* ordered AlP<sub>0.4</sub>As<sub>0.6</sub> (space group I-4m2): MGGAC (remark: doubtful) m<sub>e</sub>* 0.34 mₑ
* VWCN (space group P3m1), +1.6% uniaxial strain along [11-20], other dimensions held: r²SCAN mean NN distance 2.131 Å, shortest N nearest-neighbour distance 2.138 Å, maximum distance from N to its first-shell neighbors 2.166 Å
* AgMnInTe<sub>3</sub> (space group P1), under biaxial strain of +1.5% in the (100) plane: PET-OMat-S (machine-learned potential) maximum phonon frequency at Γ (simulation cell) 184.7 cm⁻¹, strain energy 1.953 meV atom⁻¹, direction-averaged in-plane stress σ<sub>ip</sub> (positive for tension) 0.631 GPa
* SrPd<sub>2</sub>GeP (space group I4mm): HSE (remark: doubtful: it includes the strain energy of another functional's geometry) formation enthalpy -0.88 eV per atom
* Ni<sub>2</sub>Ga<sub>2</sub>Al (space group P-3m1), under biaxial strain of -0.5% in the (0001) plane: r²SCAN lowest zone-center optical phonon frequency (negative if imaginary) 153.3 cm⁻¹
* Cs<sub>4</sub>Br<sub>2</sub>IClF<sub>4</sub> (space group Amm2): GGA-PBEsol lowest zone-center optical phonon frequency (negative if imaginary) 31.63 cm⁻¹, direction-averaged optical dielectric constant 2.943, long-wavelength index of refraction (isotropic average) 1.715
* InAl<sub>2</sub>NP<sub>2</sub> (space group Imm2), at 2 GPa: PET-OMat-S (machine-learned potential) average lattice thermal conductivity at 300 K 24.17 W/(m K), lattice thermal conductivity (κ<sub>xx</sub> + κ<sub>yy</sub> + κ<sub>zz</sub>)/3 at 300 K with one isotope per element 24.23 W/(m K)
* ZrPtS<sub>2</sub>Se<sub>2</sub> (space group Pm): r2SCAN+D3(BJ) D<sub>calc</sub> 6.421 g/cm^3, mean NN distance 2.482 Å, mean separation ⟨d⟩ between platinum and its 6 closest neighbors 2.490 Å, mean separation ⟨d⟩ between zirconium and its 6 closest neighbors 2.618 Å
* BaMgCdSb<sub>2</sub> (space group F222): MACE-MPA-0 (machine-learned potential) maximum phonon frequency at Γ (simulation cell) 215.7 cm⁻¹, mixing energy relative to BaMg<sub>2</sub>Sb<sub>2</sub> and BaCd<sub>2</sub>Sb<sub>2</sub> in the I4/mmm structure -10.04 meV atom⁻¹
* SrGa<sub>4</sub>Se<sub>7</sub> (space group C2/c): GGA-PBEsol m<sub>e</sub>* 0.18 mₑ
* OsIr<sub>7</sub> (space group Fm-3m): r2SCAN+rVV10 mean atomic volume 14.1 Å3/atom
* AlGa3P2As2 (space group P3m1), at 4 GPa: r²SCAN mean atomic volume 20.6 Å3/atom
* CaSnZnSb<sub>2</sub> (space group Cmc2<sub>1</sub>): HSE03 calculated band gap 0.00 eV
* GaAsO4 (space group Cmmm): r²SCAN formation enthalpy -1.62 eV per atom; vs observed: GaAsO4 (P3121): formation enthalpy -1.739 eV/atom (298 K)
* rock-salt lead(II) selenide, under biaxial strain of +2.4% in the (110) plane: HSE12 calculated direct band gap 0.999 eV, strain energy 9.780 meV atom⁻¹, direction-averaged in-plane stress σ<sub>ip</sub> (positive for tension) 2.157 GPa; vs observed: unstrained PbSe (rocksalt, Fm-3m): smallest direct gap 0.29 eV (300 K, direct)
* Mg5TaO6 (space group C2/m): r²SCAN (remark: doubtful: a missing or small moment may come from starting with too little spin, or none) DOS near E<sub>F</sub> (about ±0.4 eV) 0.405 states/eV per atom